r2SCAN meta-GGA run on Ag2CdSiSeTe3 in P1 finished: formation enthalpy = -0.3 eV/atom
vdW-DF-C09 run on La6InGe2 in P-62m (remark: doubtful: it includes the strain energy of another functional's geometry) finished: formation enthalpy = -0.5 eV/atom
DFT-LDA run on Ca2Li8As3P in Pm (remark: doubtful: it includes the strain energy of another functional's geometry) finished: formation enthalpy = -0.9 eV/atom
rVV10 run on CoPtSe4 in P1 finished: formation enthalpy = -0.3 eV/atom
PET-OMAD-S (machine-learned potential) run on Zr7ScPb8 in Cm finished: formation enthalpy = -0.2 eV/atom
HSE06 hybrid DFT run on Pd2CuAl3 in P-3m1 (remark: doubtful: it includes the strain energy of another functional's geometry) finished: formation enthalpy = -0.8 eV/atom
r2SCAN meta-GGA run on FrCuAs in C2/m finished: formation enthalpy = -0.3 eV/atom
r2SCAN meta-GGA run on InGeTe3 in P-31m, sheet, 1 layer (remark: doubtful: it includes the strain energy of another functional's geometry) finished: formation enthalpy = -0.3 eV/atom
r2SCAN+rVV10 run on chalcopyrite CuInSe2 finished: formation enthalpy = -0.5 eV/atom [measured: formation enthalpy -200 kJ/mol]
MACE-MPA-0 (machine-learned potential) run on L12-ordered AgCu3 finished: formation enthalpy = 0.1 eV/atom
WC run on Hf2TaAu in P4/mmm (remark: doubtful: it includes the strain energy of another functional's geometry) finished: formation enthalpy = -0.3 eV/atom
BEEF-vdW run on HfV2SnS8 in Pm, freestanding sheet, 1-layer slab finished: formation enthalpy = -0.9 eV/atom
rSCAN run on K2Pb2AsSb in P3m1 (remark: doubtful: it includes the strain energy of another functional's geometry) finished: formation enthalpy = -0.4 eV/atom
SevenNet-l3i5 (machine-learned potential) run on MoMnIrSi in F-43m finished: formation enthalpy = -0.4 eV/atom
HSE06 hybrid DFT run on BeZnSe2 in Pmc21 finished: formation enthalpy = -0.9 eV/atom
PET-MAD-S 1.6 (machine-learned potential) run on RbLiHgF6 in P312 finished: formation enthalpy = -2.0 eV/atom